Computed values

Task: estimate the HSE06 result for the (110) surface of Pt5Au (P4/mmm) (9.9 Å film) (remark: doubtful: it includes the strain energy of another functional's geometry).
Answer: surface energy 1.86 J/m2

Task: estimate the SG4 result for the (101̄0) surface of Cu₅In intermetallic (P6̄2m, #189) (slab thickness = 7.9 Å) (remark: doubtful: it includes the strain energy of another functional's geometry).
Answer: surface energy 1.73 J/m2

Task: estimate the r2SCAN+D3(BJ)-ATM result for the (100) surface of MgZrN₂ (magnesium zirconium nitride) (Pnma, #62) (slab thickness = 9.6 Å).
Answer: surface energy 1.71 J/m2

Task: estimate the PBEsol result for the (100) surface of TiWCu (P4/nmm) (4.7 Å film).
Answer: surface energy 2.94 J/m2

Q: What does PBEsol give for the (001) surface of K₂Na₂ThO₄ (potassium sodium thorium oxide) (C2/m, #12) (slab thickness = 14.2 Å)?
A: The surface energy is 0.30 J/m2.

Q: What does HSE06 give for the (010) surface of La8AgSn2 (C2/m) (8.0 Å film) (remark: doubtful: it includes the strain energy of another functional's geometry)?
A: The surface energy is 0.75 J/m2.

Q: What does PBEsol give for the (010) surface of La₃Co₂Ni₄ intermetallic (C2/m, #12) (slab thickness = 7.9 Å)?
A: The surface energy is 1.58 J/m2.

Task: estimate the PBEsol result for the (010) surface of Sn₂Si₅C (Cm, #8) (slab thickness = 9.6 Å).
Answer: surface energy 1.17 J/m2

Q: What does r2SCAN give for the (010) surface of SrI₂ (strontium diiodide) (Pbca, #61) (slab thickness = 15.2 Å)?
A: The surface energy is 0.21 J/m2.

Q: What does PBEsol give for the (110) surface of Co₂NiCu₂ intermetallic (I4mm, #107) (slab thickness = 3.5 Å)?
A: The surface energy is 2.32 J/m2.

Q: What does HSE06 give for the (100) surface of ordered Ga₀.₈Al₀.₂Sb (I4̄, #82) (slab thickness = 9.7 Å) (remark: doubtful: it includes the strain energy of another functional's geometry)?
A: The surface energy is 0.76 J/m2.

Q: What does r2SCAN give for the (110) surface of InSnBi intermetallic (F4̄3m, #216) (slab thickness = 5.2 Å)?
A: The surface energy is 0.23 J/m2.